Computed values

## NiSi, (001) surface slab, about 11 Å thick
DFT-PBEsol results
unit-cell parameter a: 3.371 angstrom
lattice parameter b: 5.084 angstrom
avg. NN distance r$_{NN}$: 2.259 angstrom
vertical distance between the top and bottom atoms: 9.537 angstrom

## NaCl-type LuN
DFT-PBE results
bulk modulus: 180 GPa

## RuCuAl$_4$ [I422], (100) surface plane, 5.9 Å film
DFT-PBEsol results
E$_{vac}$ − E$_F$: 4.27 eV

## β-Sn$_3$N$_4$ [P6$_3$/m], O$_\text{N}$ center (site 2 of 2), 1 in 16
MACE-MPA-0 (machine-learned potential) results
energy of substitution: -2.55 eV